RPBE run on fcc-Rh bicrystal with interstitial C at the asymmetric Σ27 (1 -4 1)/(-11 -4 5) interface, 35.4° misorientation, site no. 16 of 129 in order of increasing energy from a machine-learning potential, 1.09 solutes per nm² (remark: not checked against measurements) finished: solute segregation energy with respect to the most stable solute site in bulk Rh (negative for attraction) = -0.53 eV